Relaxed structures from a DFT study of Ge on Si's site at the C core of the basal 90° Shockley partial in SiC (P63mc)

They can include metastable forms and reference structures, such as a clean host or a free molecule. Learned potentials proposed many of the starting structures, and made any amorphous part.

The defect in the dipole's cell (C448GeSi447), relaxed in r2SCAN:
896
Lattice="19.5527 -20.1928 -1.5565 17.7566 20.1928 1.5522 0 0 12.3107" pbc="T T T"
C 8.89 -5.505 -0.063
C 17.577 -17.965 -0.014
Si 19.368 -17.342 -0.01
C 19.454 -15.449 -0.011
Si 15.939 -14.795 -0.011
Si 21.243 -14.823 -0.012
C 15.97 -12.905 -0.011
C 21.283 -12.92 -0.013
Si 14.206 -12.275 -0.012
Si 19.512 -12.287 -0.012
Si 24.851 -12.304 -0.021
C 14.205 -10.402 -0.013
C 19.52 -10.395 -0.011
C 24.864 -10.394 -0.014
Si 12.429 -9.791 -0.014
Si 17.742 -9.765 -0.011
Si 23.083 -9.753 -0.012
Si 28.433 -9.758 -0.016
C 12.412 -7.917 -0.019
C 17.721 -7.872 -0.011
C 23.075 -7.843 -0.009
C 28.442 -7.829 -0.009
Si 8.883 -7.354 -0.035
Si 14.171 -7.283 -0.012
Si 19.49 -7.24 -0.01
Si 24.858 -7.196 -0.009
Si 30.235 -7.204 -0.017
C 14.131 -5.407 -0.009
C 19.436 -5.35 -0.008
C 24.829 -5.285 -0.003
C 30.261 -5.287 -0.021
Si 10.645 -4.889 -0.02
Si 5.409 -4.813 -0.021
Si 15.875 -4.749 -0.007
Si 21.201 -4.705 -0.009
Si 32.081 -4.688 -0.011
Si 26.619 -4.617 0.031
C 10.655 -3.059 -0.01
C 5.491 -2.926 -0.018
C 15.775 -2.858 0
C 21.086 -2.81 -0.011
C 32.163 -2.783 -0.016
Si 13.991 -2.256 0.002
Si 3.79 -2.239 0.011
Si 19.266 -2.198 -0.006
Si 24.642 -2.115 0.012
Si 30.375 -2.107 -0.029
C 13.788 -0.368 0.026
C 19.056 -0.312 -0.003
C 36.01 -0.303 -0.006
C 26.564 -2.683 0.091
C 4.054 -0.346 0.072
Si 5.932 0.244 0.124
Si 11.996 0.226 0.068
Si 27.169 0.538 0.371
Si 9.414 0.19 1.189
C 9.006 2.073 1.35
C 8.073 -3.027 1.362
Si 25.078 0.535 1.404
C 20.228 -17.98 1.533
Si 22.034 -17.362 1.536
C 22.119 -15.465 1.529
C 16.806 -15.432 1.527
Si 18.584 -14.808 1.527
Si 23.919 -14.849 1.522
C 13.326 -12.882 1.528
C 18.623 -12.912 1.527
C 23.954 -12.936 1.521
Si 16.856 -12.281 1.526
Si 22.178 -12.294 1.525
C 11.549 -10.411 1.526
C 16.86 -10.398 1.526
C 22.19 -10.393 1.527
C 27.54 -10.404 1.522
Si 9.773 -9.808 1.524
Si 15.084 -9.776 1.527
Si 20.408 -9.761 1.528
Si 25.76 -9.751 1.525
C 9.765 -7.944 1.511
C 15.063 -7.894 1.525
C 20.391 -7.861 1.529
C 25.762 -7.829 1.529
Si 11.53 -7.326 1.526
Si 16.824 -7.256 1.529
Si 22.167 -7.224 1.529
Si 27.549 -7.186 1.534
C 6.257 -5.456 1.516
C 11.51 -5.465 1.529
C 16.773 -5.371 1.531
C 22.119 -5.329 1.531
C 27.557 -5.266 1.547
Si 8.03 -4.877 1.457
Si 13.243 -4.788 1.529
Si 18.527 -4.726 1.531
Si 23.892 -4.675 1.534
Si 29.385 -4.654 1.533
C 2.888 -2.873 1.541
C 13.17 -2.898 1.54
C 18.413 -2.833 1.534
C 23.775 -2.78 1.536
C 29.454 -2.758 1.533
Si 6.374 -2.357 1.526
Si 11.399 -2.314 1.525
Si 16.611 -2.217 1.541
Si 21.938 -2.174 1.533
Si 33.117 -2.173 1.527
C 21.693 -0.292 1.53
C 33.36 -0.28 1.501
Si 19.894 0.328 1.54
Si 35.161 0.337 1.524
Si 29.926 0.395 1.524
C 3.341 2.194 1.546
C 14.384 2.177 1.549
C 19.725 2.221 1.541
Si 5.164 2.796 1.539
Si 10.768 2.756 1.504
Si 16.155 2.821 1.545
Si 21.469 2.865 1.54
Si 31.857 2.894 1.544
C 5.248 4.699 1.535
C 10.688 4.66 1.531
C 16.068 4.712 1.542
C 21.396 4.75 1.545
C 31.921 4.78 1.543
Si 7.053 5.325 1.503
Si 12.471 5.316 1.539
Si 17.838 5.355 1.542
Si 28.426 5.458 1.548
C 7.075 7.242 1.522
C 12.445 7.228 1.54
C 17.798 7.251 1.543
C 23.118 7.283 1.547
C 28.426 7.322 1.543
Si 10.657 7.859 1.536
Si 16.013 7.87 1.543
Si 21.342 7.887 1.544
Si 26.651 7.915 1.548
C 10.659 9.776 1.541
C 16.007 9.765 1.544
C 21.329 9.765 1.542
C 26.644 9.776 1.538
Si 14.23 10.403 1.543
Si 19.558 10.396 1.543
Si 24.867 10.382 1.54
C 24.866 12.25 1.535
C 14.252 12.309 1.546
C 19.572 12.287 1.544
Si 16.04 12.93 1.546
Si 21.347 12.898 1.542
C 16.096 14.824 1.549
C 21.39 14.78 1.543
Si 17.892 15.45 1.549
Si 27.661 -2.092 1.607
C 11.16 -0.426 1.589
C 1.342 -0.318 1.55
C 16.393 -0.331 1.558
Si 3.148 0.302 1.567
Si 14.572 0.284 1.582
C 30.082 2.289 1.558
C 24.91 2.387 1.551
Si 26.662 2.991 1.602
C 26.665 4.847 1.574
Si 23.147 5.404 1.551
C 18.004 17.346 1.555
Si 16.256 17.995 1.552
C 28.156 -0.239 1.737
C 6.746 -0.521 1.761
C 8.281 -0.523 2.472
Si 8.81 -2.357 2.906
Si 8.883 -7.341 3.045
C 8.879 -5.481 3.02
Si 10.618 -4.833 3.049
Si 24.682 -2.119 3.044
C 24.41 -0.237 3.001
C 30.819 -0.248 3.015
Si 22.554 0.36 3.049
Ge 7.935 2.72 2.954
C 7.954 4.713 3.028
C 17.573 -17.964 3.066
Si 19.364 -17.341 3.07
C 19.451 -15.448 3.067
Si 15.949 -14.781 3.067
Si 21.24 -14.822 3.066
C 15.977 -12.897 3.067
C 21.282 -12.919 3.064
Si 14.208 -12.277 3.068
Si 19.511 -12.287 3.066
Si 24.853 -12.306 3.059
C 14.207 -10.404 3.066
C 19.52 -10.395 3.067
C 24.866 -10.395 3.064
Si 12.432 -9.796 3.064
Si 17.741 -9.766 3.067
Si 23.084 -9.754 3.066
Si 28.433 -9.757 3.065
C 12.419 -7.927 3.059
C 17.72 -7.874 3.068
C 23.076 -7.843 3.068
C 28.442 -7.828 3.074
Si 14.174 -7.284 3.063
Si 19.489 -7.241 3.068
Si 24.859 -7.198 3.068
Si 30.235 -7.204 3.076
C 14.134 -5.407 3.064
C 19.435 -5.352 3.071
C 24.832 -5.288 3.069
C 30.263 -5.287 3.084
Si 5.41 -4.819 3.065
Si 15.874 -4.747 3.07
Si 21.199 -4.707 3.07
Si 32.088 -4.696 3.074
Si 26.622 -4.619 3.076
C 5.496 -2.94 3.073
C 10.577 -2.938 3.056
C 15.771 -2.853 3.077
C 21.08 -2.815 3.07
C 32.183 -2.801 3.079
C 26.572 -2.687 3.079
Si 3.782 -2.252 3.081
Si 13.981 -2.249 3.085
Si 19.264 -2.199 3.074
Si 30.412 -2.111 3.07
C 3.964 -0.357 3.11
C 13.7 -0.367 3.139
C 19.046 -0.315 3.072
C 36 -0.302 3.075
Si 5.753 0.228 3.149
Si 0.502 0.321 3.093
Si 17.248 0.311 3.085
Si 32.563 0.361 3.052
C 5.996 2.112 3.07
C 11.663 2.118 3.084
C 17.071 2.204 3.082
C 22.354 2.247 3.081
C 32.709 2.256 3.076
C 27.526 2.377 3.148
Si 13.454 2.782 3.089
Si 18.826 2.843 3.079
Si 24.071 2.93 3.101
Si 34.484 2.871 3.076
Si 29.276 2.999 3.093
C 13.378 4.681 3.08
C 18.741 4.73 3.08
C 24.03 4.801 3.101
C 29.3 4.851 3.083
Si 9.765 5.294 3.065
Si 15.158 5.335 3.082
Si 20.501 5.374 3.082
Si 25.782 5.445 3.107
Si 31.07 5.436 3.082
C 9.763 7.219 3.075
C 15.123 7.239 3.082
C 20.463 7.262 3.082
C 25.77 7.311 3.091
Si 7.978 7.868 3.069
Si 13.334 7.861 3.081
Si 18.683 7.878 3.082
Si 23.994 7.903 3.086
Si 29.31 7.918 3.082
C 13.332 9.768 3.083
C 18.672 9.765 3.082
C 23.983 9.77 3.08
Si 11.554 10.422 3.081
Si 16.899 10.399 3.082
Si 22.211 10.39 3.081
C 11.569 12.345 3.085
C 16.919 12.297 3.084
C 22.217 12.27 3.08
Si 18.7 12.918 3.084
Si 23.991 12.868 3.074
Si 13.367 12.952 3.084
C 18.753 14.807 3.087
C 13.412 14.852 3.085
Si 20.539 15.426 3.084
Si 15.222 15.468 3.087
C 15.328 17.366 3.088
Si 18.91 17.979 3.094
Si 11.821 0.217 3.186
Si 27.875 0.565 3.443
Si 8.346 0.204 4.302
C 8.059 -3.009 4.495
Si 29.97 0.541 4.473
C 8.823 2.053 4.547
C 20.225 -17.978 4.609
Si 22.03 -17.359 4.613
C 22.117 -15.463 4.604
C 16.804 -15.434 4.606
Si 18.583 -14.809 4.607
Si 23.918 -14.848 4.597
C 13.322 -12.889 4.607
C 18.623 -12.913 4.606
C 23.952 -12.936 4.597
Si 16.857 -12.281 4.607
Si 22.177 -12.294 4.602
C 11.55 -10.411 4.603
C 16.86 -10.397 4.606
C 22.191 -10.393 4.604
C 27.539 -10.406 4.6
Si 9.773 -9.809 4.598
Si 15.084 -9.775 4.605
Si 20.409 -9.76 4.605
Si 25.76 -9.751 4.603
C 9.766 -7.946 4.584
C 15.062 -7.891 4.604
C 20.393 -7.859 4.607
C 25.761 -7.828 4.608
Si 11.529 -7.324 4.589
Si 16.824 -7.256 4.606
Si 22.17 -7.222 4.607
Si 27.544 -7.177 4.613
C 6.257 -5.463 4.597
C 11.508 -5.46 4.582
C 16.772 -5.371 4.609
C 22.125 -5.324 4.608
C 27.534 -5.242 4.626
Si 8.021 -4.87 4.555
Si 13.249 -4.799 4.603
Si 18.526 -4.726 4.61
Si 23.903 -4.668 4.607
Si 29.339 -4.603 4.609
C 2.89 -2.868 4.622
C 13.184 -2.919 4.612
C 18.412 -2.833 4.613
C 23.809 -2.765 4.599
C 29.337 -2.629 4.605
Si 11.417 -2.367 4.626
Si 6.378 -2.301 4.61
Si 16.612 -2.217 4.617
Si 21.95 -2.172 4.603
Si 33.128 -2.174 4.609
C 1.357 -0.318 4.642
C 16.406 -0.331 4.623
C 21.693 -0.293 4.58
C 33.36 -0.282 4.607
Si 14.596 0.286 4.64
Si 19.892 0.328 4.601
Si 35.158 0.337 4.617
Si 25.119 0.387 4.6
C 3.355 2.188 4.639
C 14.399 2.18 4.622
C 19.72 2.22 4.616
C 24.958 2.285 4.632
C 30.14 2.391 4.622
Si 10.69 2.681 4.604
Si 5.184 2.782 4.635
Si 16.162 2.824 4.62
Si 21.462 2.865 4.617
Si 31.891 2.937 4.618
C 10.655 4.62 4.609
C 5.255 4.689 4.616
C 16.073 4.714 4.619
C 21.393 4.751 4.621
C 26.662 4.834 4.649
C 31.94 4.809 4.619
Si 7.06 5.31 4.594
Si 12.453 5.296 4.616
Si 17.841 5.356 4.62
Si 23.14 5.416 4.627
Si 28.426 5.447 4.631
C 7.078 7.233 4.608
C 12.436 7.217 4.618
C 17.8 7.252 4.62
C 23.114 7.29 4.624
C 28.426 7.316 4.623
Si 10.654 7.86 4.615
Si 16.014 7.871 4.62
Si 21.339 7.89 4.622
Si 26.651 7.914 4.626
C 10.659 9.777 4.619
C 16.007 9.766 4.621
C 21.327 9.767 4.62
C 26.644 9.774 4.616
Si 14.23 10.405 4.621
Si 19.557 10.396 4.621
Si 24.869 10.384 4.617
C 14.251 12.312 4.623
C 19.571 12.286 4.622
C 24.867 12.254 4.612
Si 16.04 12.931 4.623
Si 21.346 12.897 4.62
C 16.095 14.825 4.625
C 21.389 14.778 4.622
Si 17.892 15.451 4.626
C 18.003 17.349 4.632
Si 16.253 17.995 4.63
Si 27.38 -2.063 4.674
C 6.595 -0.404 4.688
Si 3.175 0.297 4.668
Si 26.668 2.973 4.676
C 11.026 -0.538 4.838
C 26.894 -0.232 4.799
C 9.484 -0.567 5.52
Si 8.976 -2.394 5.972
C 17.577 -17.965 6.142
Si 19.367 -17.342 6.147
C 19.454 -15.448 6.145
Si 15.938 -14.795 6.144
Si 21.242 -14.823 6.144
C 15.97 -12.904 6.144
C 21.283 -12.92 6.142
Si 14.206 -12.275 6.144
Si 19.512 -12.287 6.144
Si 24.853 -12.308 6.136
C 14.205 -10.402 6.143
C 19.52 -10.395 6.144
C 24.865 -10.397 6.141
Si 12.429 -9.791 6.141
Si 17.742 -9.765 6.144
Si 23.084 -9.754 6.143
Si 28.433 -9.758 6.14
C 12.412 -7.917 6.136
C 17.721 -7.872 6.145
C 23.076 -7.844 6.146
C 28.442 -7.829 6.147
Si 8.883 -7.355 6.12
Si 14.171 -7.283 6.143
Si 19.49 -7.24 6.146
Si 24.858 -7.197 6.147
Si 30.235 -7.204 6.139
C 8.89 -5.506 6.092
C 14.131 -5.406 6.146
C 19.436 -5.35 6.147
C 30.261 -5.287 6.135
Si 10.646 -4.891 6.136
Si 5.409 -4.814 6.134
Si 15.875 -4.749 6.149
Si 21.201 -4.706 6.146
Si 32.081 -4.688 6.144
C 10.655 -3.061 6.146
C 5.49 -2.928 6.137
C 21.086 -2.81 6.144
C 32.163 -2.783 6.139
Si 19.266 -2.198 6.15
Si 30.375 -2.107 6.127
C 24.233 -0.261 6.103
C 30.642 -0.215 6.079
Si 22.49 0.351 6.129
Si 32.496 0.372 6.125
C 11.695 2.12 6.144
Si 7.954 2.721 6.099
C 7.957 4.646 6.125
Si 9.759 5.284 6.144
Si 7.978 7.868 6.148
C 24.829 -5.285 6.152
Si 26.619 -4.617 6.186
C 15.775 -2.857 6.156
C 26.563 -2.683 6.247
Si 13.99 -2.255 6.158
Si 3.79 -2.239 6.166
Si 24.642 -2.115 6.167
C 13.786 -0.367 6.182
C 4.054 -0.346 6.226
C 19.056 -0.312 6.152
C 36.01 -0.303 6.15
Si 11.993 0.227 6.226
Si 0.497 0.323 6.168
Si 17.242 0.311 6.165
C 6.097 2.14 6.183
C 17.069 2.204 6.162
C 22.346 2.246 6.151
C 32.697 2.257 6.155
C 27.514 2.354 6.227
Si 13.469 2.794 6.154
Si 18.826 2.841 6.158
Si 24.065 2.934 6.154
Si 29.268 2.947 6.176
Si 34.48 2.868 6.158
C 13.383 4.688 6.155
C 18.741 4.729 6.159
C 24.028 4.803 6.159
C 29.293 4.82 6.169
Si 15.161 5.339 6.156
Si 20.501 5.373 6.16
Si 25.782 5.442 6.181
Si 31.063 5.425 6.16
C 9.759 7.213 6.151
C 15.124 7.24 6.158
C 20.463 7.262 6.161
C 25.769 7.309 6.167
Si 13.335 7.86 6.156
Si 18.683 7.878 6.16
Si 23.994 7.903 6.163
Si 29.31 7.92 6.159
C 13.334 9.766 6.158
C 18.672 9.765 6.16
C 23.983 9.769 6.157
Si 11.556 10.417 6.159
Si 16.898 10.399 6.16
Si 22.211 10.39 6.158
C 11.575 12.334 6.163
C 16.918 12.298 6.162
C 22.217 12.269 6.158
Si 13.369 12.949 6.164
Si 18.7 12.918 6.162
Si 23.991 12.865 6.153
C 13.418 14.849 6.167
C 18.753 14.808 6.164
Si 20.539 15.429 6.164
Si 15.225 15.466 6.166
C 15.335 17.365 6.169
Si 18.912 17.979 6.175
Si 5.932 0.242 6.278
Si 27.169 0.538 6.526
Si 9.406 0.201 7.359
C 8.072 -3.031 7.518
Si 8.029 -4.88 7.613
Si 25.078 0.535 7.559
C 8.969 2.094 7.573
C 20.23 -17.98 7.688
C 22.119 -15.465 7.684
C 16.805 -15.432 7.682
Si 23.919 -14.85 7.677
Si 18.583 -14.807 7.682
C 13.326 -12.882 7.683
C 18.623 -12.912 7.682
C 23.953 -12.938 7.677
Si 16.856 -12.281 7.682
Si 22.178 -12.294 7.681
C 11.549 -10.411 7.681
C 16.86 -10.398 7.682
C 22.191 -10.393 7.682
C 27.54 -10.407 7.678
Si 9.773 -9.808 7.679
Si 15.084 -9.776 7.682
Si 20.408 -9.761 7.683
Si 25.76 -9.753 7.68
C 9.765 -7.944 7.666
C 15.063 -7.894 7.681
C 20.391 -7.861 7.685
C 25.762 -7.83 7.685
Si 11.53 -7.327 7.681
Si 16.824 -7.256 7.684
Si 22.167 -7.225 7.685
Si 27.549 -7.186 7.69
C 6.256 -5.458 7.671
C 11.51 -5.466 7.685
C 16.773 -5.371 7.687
C 22.119 -5.33 7.686
C 27.557 -5.266 7.702
Si 13.242 -4.788 7.684
Si 18.527 -4.726 7.687
Si 23.892 -4.675 7.689
Si 29.384 -4.654 7.688
C 2.889 -2.871 7.697
C 13.169 -2.897 7.697
C 18.413 -2.833 7.689
C 23.775 -2.781 7.691
C 29.454 -2.758 7.689
Si 6.373 -2.36 7.681
Si 11.397 -2.313 7.681
Si 16.611 -2.217 7.696
Si 21.938 -2.174 7.688
Si 33.117 -2.173 7.683
C 11.157 -0.423 7.748
C 1.344 -0.317 7.706
C 16.393 -0.331 7.713
C 21.693 -0.292 7.685
C 33.36 -0.28 7.656
Si 3.152 0.302 7.723
Si 14.572 0.284 7.737
Si 19.894 0.328 7.695
Si 35.161 0.337 7.68
Si 29.926 0.395 7.68
C 3.351 2.194 7.706
C 14.385 2.177 7.705
C 19.726 2.221 7.697
C 30.082 2.289 7.714
C 24.91 2.387 7.707
Si 5.18 2.797 7.7
Si 10.754 2.757 7.671
Si 16.156 2.821 7.701
Si 21.469 2.865 7.695
Si 31.857 2.894 7.699
C 5.248 4.698 7.691
C 10.688 4.66 7.686
C 16.068 4.712 7.697
C 21.396 4.75 7.7
C 26.665 4.847 7.729
C 31.92 4.78 7.698
Si 7.056 5.309 7.664
Si 12.47 5.316 7.694
Si 17.839 5.355 7.698
Si 23.147 5.404 7.706
Si 28.426 5.458 7.703
C 7.077 7.231 7.682
C 12.444 7.227 7.696
C 17.798 7.251 7.698
C 23.118 7.283 7.702
C 28.426 7.322 7.698
Si 10.655 7.855 7.693
Si 16.013 7.87 7.698
Si 21.342 7.887 7.699
Si 26.651 7.915 7.703
C 10.658 9.774 7.697
C 16.007 9.765 7.699
C 21.329 9.765 7.698
C 26.644 9.776 7.693
Si 14.23 10.403 7.699
Si 19.558 10.396 7.699
Si 24.867 10.382 7.695
C 24.866 12.25 7.69
C 14.252 12.309 7.702
C 19.572 12.287 7.7
Si 16.04 12.93 7.702
Si 21.347 12.898 7.697
C 16.096 14.824 7.704
C 21.389 14.78 7.698
Si 17.892 15.45 7.705
C 18.004 17.346 7.711
Si 16.256 17.995 7.708
Si 27.661 -2.092 7.763
Si 26.662 2.991 7.757
C 6.745 -0.524 7.914
C 28.155 -0.239 7.893
C 8.277 -0.53 8.627
Si 8.808 -2.361 9.061
Si 7.942 2.718 9.124
C 17.572 -17.964 9.22
Si 19.363 -17.34 9.223
C 19.451 -15.447 9.222
Si 15.949 -14.781 9.222
Si 21.24 -14.821 9.221
C 15.977 -12.897 9.222
C 21.281 -12.919 9.219
Si 14.208 -12.277 9.223
Si 19.51 -12.287 9.221
Si 24.855 -12.311 9.213
C 14.207 -10.404 9.222
C 19.52 -10.395 9.222
C 24.867 -10.398 9.219
Si 12.432 -9.796 9.22
Si 17.741 -9.766 9.222
Si 23.084 -9.755 9.221
Si 28.433 -9.757 9.219
C 12.419 -7.928 9.215
C 17.72 -7.874 9.223
C 23.076 -7.844 9.223
C 28.442 -7.828 9.229
Si 8.883 -7.342 9.201
Si 14.174 -7.284 9.218
Si 19.489 -7.241 9.224
Si 24.859 -7.198 9.223
Si 30.235 -7.204 9.231
C 8.879 -5.482 9.175
C 14.134 -5.407 9.219
C 19.435 -5.352 9.226
C 24.832 -5.288 9.224
C 30.263 -5.287 9.239
Si 5.409 -4.819 9.22
Si 10.618 -4.833 9.204
Si 15.874 -4.747 9.226
Si 21.199 -4.707 9.225
Si 32.088 -4.696 9.23
Si 26.622 -4.619 9.231
C 5.496 -2.941 9.228
C 10.575 -2.939 9.211
C 15.771 -2.853 9.233
C 21.08 -2.815 9.226
C 32.182 -2.801 9.234
C 26.571 -2.687 9.234
Si 3.785 -2.248 9.236
Si 13.981 -2.248 9.24
Si 19.264 -2.199 9.229
Si 24.682 -2.119 9.2
Si 30.412 -2.111 9.225
C 19.047 -0.315 9.228
C 36 -0.302 9.231
C 24.41 -0.237 9.156
C 30.819 -0.248 9.17
Si 0.503 0.321 9.249
Si 17.248 0.311 9.24
Si 22.554 0.36 9.204
Si 32.563 0.361 9.207
C 6.068 2.131 9.222
C 11.665 2.119 9.24
C 17.073 2.204 9.236
C 22.354 2.247 9.236
C 32.709 2.256 9.232
Si 2.486 2.831 9.248
Si 13.456 2.782 9.244
Si 18.826 2.843 9.234
Si 34.483 2.871 9.232
Si 29.276 2.999 9.248
C 7.954 4.642 9.181
C 13.378 4.681 9.235
C 18.741 4.73 9.236
C 29.3 4.851 9.238
Si 9.759 5.279 9.22
Si 15.158 5.335 9.237
Si 20.501 5.374 9.238
Si 31.07 5.436 9.237
C 9.758 7.209 9.23
C 15.122 7.239 9.237
C 20.463 7.262 9.238
C 25.77 7.311 9.246
Si 7.978 7.864 9.225
Si 13.333 7.861 9.237
Si 18.683 7.878 9.237
Si 23.994 7.903 9.241
Si 29.31 7.919 9.237
C 13.332 9.768 9.238
C 18.672 9.765 9.237
C 23.983 9.77 9.235
Si 11.554 10.42 9.236
Si 16.899 10.399 9.238
Si 22.211 10.39 9.236
C 11.569 12.345 9.24
C 16.919 12.298 9.24
C 22.217 12.27 9.236
Si 18.7 12.918 9.239
Si 23.99 12.867 9.229
Si 13.367 12.952 9.239
C 18.754 14.808 9.242
C 13.412 14.852 9.241
Si 20.539 15.427 9.24
Si 15.222 15.468 9.243
C 15.328 17.366 9.244
C 13.702 -0.366 9.294
C 3.973 -0.35 9.266
Si 5.766 0.24 9.302
Si 11.823 0.218 9.341
C 27.526 2.377 9.304
Si 24.071 2.93 9.256
C 24.03 4.801 9.256
Si 25.782 5.445 9.262
Si 18.911 17.979 9.25
Si 27.875 0.565 9.599
Si 8.341 0.211 10.446
Si 29.97 0.541 10.628
C 8.797 2.08 10.648
C 9.766 -7.946 10.739
Si 11.529 -7.324 10.744
C 11.508 -5.46 10.737
Si 8.021 -4.871 10.711
C 8.057 -3.01 10.65
C 21.693 -0.293 10.735
Si 7.064 5.295 10.743
C 20.225 -17.978 10.76
Si 22.03 -17.359 10.763
C 22.117 -15.463 10.758
C 16.804 -15.434 10.761
Si 18.583 -14.809 10.762
Si 23.918 -14.848 10.752
C 13.322 -12.889 10.762
C 18.623 -12.913 10.761
C 23.952 -12.936 10.752
Si 16.857 -12.281 10.762
Si 22.177 -12.294 10.757
C 11.55 -10.411 10.758
C 16.86 -10.397 10.762
C 22.191 -10.393 10.76
C 27.539 -10.405 10.754
Si 9.773 -9.809 10.754
Si 15.084 -9.775 10.76
Si 20.409 -9.76 10.761
Si 25.76 -9.751 10.758
C 15.062 -7.891 10.759
C 20.393 -7.859 10.762
C 25.761 -7.828 10.763
Si 16.824 -7.256 10.761
Si 22.17 -7.222 10.762
Si 27.544 -7.177 10.768
C 6.257 -5.464 10.753
C 16.772 -5.371 10.764
C 22.125 -5.324 10.764
C 27.534 -5.242 10.781
Si 13.249 -4.8 10.758
Si 18.526 -4.726 10.765
Si 23.903 -4.668 10.762
Si 29.339 -4.603 10.764
C 2.891 -2.866 10.777
C 13.184 -2.92 10.768
C 18.412 -2.834 10.768
C 23.809 -2.765 10.754
C 29.337 -2.629 10.761
Si 11.417 -2.367 10.78
Si 6.377 -2.3 10.764
Si 16.612 -2.217 10.772
Si 21.95 -2.172 10.758
Si 33.128 -2.174 10.764
Si 27.38 -2.064 10.829
C 6.595 -0.403 10.844
C 1.359 -0.317 10.796
C 16.407 -0.331 10.778
C 33.36 -0.282 10.762
Si 3.179 0.298 10.822
Si 14.598 0.286 10.794
Si 19.892 0.328 10.757
Si 35.158 0.338 10.772
Si 25.119 0.387 10.755
C 3.366 2.189 10.79
C 14.403 2.18 10.776
C 19.721 2.22 10.772
C 24.958 2.285 10.788
C 30.14 2.391 10.777
Si 10.686 2.684 10.752
Si 5.201 2.783 10.783
Si 16.164 2.825 10.775
Si 21.463 2.865 10.772
Si 31.891 2.937 10.773
Si 26.668 2.973 10.831
C 10.655 4.619 10.765
C 5.255 4.688 10.771
C 16.073 4.714 10.774
C 21.393 4.751 10.776
C 26.662 4.834 10.805
C 31.94 4.809 10.774
Si 12.453 5.296 10.771
Si 17.841 5.357 10.775
Si 23.14 5.416 10.782
Si 28.426 5.447 10.787
C 7.08 7.223 10.759
C 12.436 7.216 10.773
C 17.8 7.252 10.776
C 23.115 7.29 10.779
C 28.426 7.316 10.779
Si 10.653 7.856 10.77
Si 16.015 7.871 10.775
Si 21.339 7.89 10.777
Si 26.651 7.914 10.782
C 10.658 9.774 10.774
C 16.007 9.766 10.776
C 21.327 9.767 10.775
C 26.644 9.774 10.771
Si 14.23 10.405 10.776
Si 19.557 10.396 10.776
Si 24.868 10.384 10.772
C 14.251 12.312 10.778
C 19.571 12.286 10.777
C 24.867 12.254 10.767
Si 16.041 12.931 10.778
Si 21.346 12.897 10.775
C 16.096 14.825 10.781
C 21.388 14.778 10.777
Si 17.892 15.451 10.782
C 18.004 17.349 10.788
Si 16.253 17.995 10.785
C 11.029 -0.538 10.989
C 26.894 -0.232 10.954
C 9.486 -0.562 11.661
Si 8.976 -2.391 12.122
C 30.642 -0.215 12.235
Si 7.956 2.721 12.23
C 24.233 -0.261 12.259
Si 0.497 0.323 12.322
Si 17.242 0.311 12.321
Si 22.49 0.351 12.285
Si 32.496 0.372 12.28
C 6.099 2.141 12.34
C 11.702 2.12 12.29
C 17.069 2.204 12.317
C 22.346 2.246 12.307
C 32.697 2.257 12.311
Si 13.472 2.794 12.305
Si 18.826 2.841 12.314
Si 24.065 2.934 12.31
Si 29.268 2.947 12.331
Si 34.48 2.868 12.313
C 7.958 4.645 12.282
C 13.384 4.688 12.31
C 18.741 4.729 12.314
C 24.028 4.803 12.314
C 29.293 4.82 12.324
Si 9.76 5.284 12.3
Si 15.161 5.339 12.312
Si 20.501 5.373 12.316
Si 25.782 5.442 12.336
Si 31.063 5.425 12.315
C 9.759 7.213 12.308
C 15.125 7.241 12.313
C 20.463 7.262 12.316
C 25.769 7.31 12.323
Si 7.978 7.869 12.3
Si 13.335 7.86 12.311
Si 18.683 7.878 12.315
Si 23.994 7.903 12.318
Si 29.31 7.92 12.315
C 13.334 9.766 12.313
C 18.672 9.765 12.315
C 23.983 9.769 12.312
Si 11.556 10.417 12.313
Si 16.898 10.399 12.316
Si 22.211 10.389 12.314
C 11.575 12.334 12.318
C 16.918 12.298 12.317
C 22.217 12.269 12.313
Si 13.369 12.949 12.319
Si 18.7 12.919 12.317
Si 23.991 12.864 12.308
C 13.418 14.849 12.323
C 18.753 14.809 12.319
Si 20.539 15.43 12.319
Si 15.225 15.467 12.321
C 15.335 17.365 12.324
Si 18.913 17.98 12.33
C 27.514 2.354 12.383
